Q: What does HSE06+SOC give for MgSn2O3 (Pnma)?
A: The intrinsic electron or hole concentration at 900 K is 3.5e+15 cm^-3.

Q: What does r²SCAN give for beta-CdP2 (P4_32_12, no. 96)?
A: The formation enthalpy is -0.20 eV atom⁻¹.

Task: estimate the r2SCAN and r2SCAN+rVV10 result for triclinic GaInSTe3Zn (P1, no. 1).
Answer: n for E ∥ (θ = 46° from z, φ = 136° from x) 2.781, n for E ∥ (θ = 81° from z, φ = 37° from x) 2.823 and n for E ∥ (θ = 46° from z, φ = −62° from x) 2.898

Task: estimate the r2SCAN+SOC result for holes in Ta2O5 (C2).
Answer: Seebeck coefficient at 600 K and a carrier concentration of 1e+18 cm⁻³ 692 μV/K, Seebeck coefficient at 600 K and a carrier concentration of 1e+19 cm⁻³ 495 μV/K, Seebeck coefficient at 600 K and a carrier concentration of 1e+20 cm⁻³ 304 μV/K and Seebeck coefficient at 600 K and a carrier concentration of 1e+21 cm⁻³ 152 μV/K

Q: What does r²SCAN give for Er2Mg2Ru (I4/mmm)?
A: The high-frequency edge of the phonon DOS is 237 cm⁻¹, the average phonon frequency is 140 cm⁻¹, the Debye temperature from the mean phonon frequency is 268 K, the maximum phonon gap is 0 cm⁻¹, the ZPE is 26.0 meV per atom and the specific heat capacity at constant volume cV (T = 298 K) is 0.247 J/(g K).

Q: What does r2SCAN+SOC give for electrons as charge carriers in orthorhombic P3Tc (Pnma, no. 62) (remark: The undoped crystal's own electrons and holes change the coefficient by 10 μV/K or more up to 10¹⁹ per cm³ at 600 K and up to 10²⁰ at 900 K, and the second set's often at heavier doping and lower temperature too. Those values hang on the gap, and on giving electrons and holes the same relaxation time. r2SCAN usually makes a gap too narrow. HSE06 gives these bands a gap of 0.90 eV)?
A: The Seebeck coefficient at 300 K and a carrier concentration of 1e+18 cm⁻³ is -639 μV/K, the Seebeck coefficient at 300 K and a carrier concentration of 1e+19 cm⁻³ is -442 μV/K, the Seebeck coefficient at 300 K and a carrier concentration of 1e+20 cm⁻³ is -251 μV/K and the Seebeck coefficient at 300 K and a carrier concentration of 1e+21 cm⁻³ is -105 μV/K.

Task: estimate the r²SCAN result for hexagonal BMg2N3Zn (P6_3/mmc, no. 194) (temperature: 300 K).
Answer: median speed of heat-carrying phonons along the lowest-κ direction 2.7 km s⁻¹ and median phonon scattering time for heat-carrying modes in the direction of poorest heat conduction 26 ps

Q: What does r²SCAN give for tetragonal AgGa5S4Se4 (P-42m, no. 111)?
A: The rms atomic displacement of silver per Cartesian direction at 0 K is 0.052 angstrom, the rms atomic displacement of gallium per Cartesian direction at 0 K is 0.044 angstrom, the rms atomic displacement of selenium per Cartesian direction at 0 K is 0.045 angstrom and the rms atomic displacement of sulfur per Cartesian direction at 0 K is 0.051 angstrom.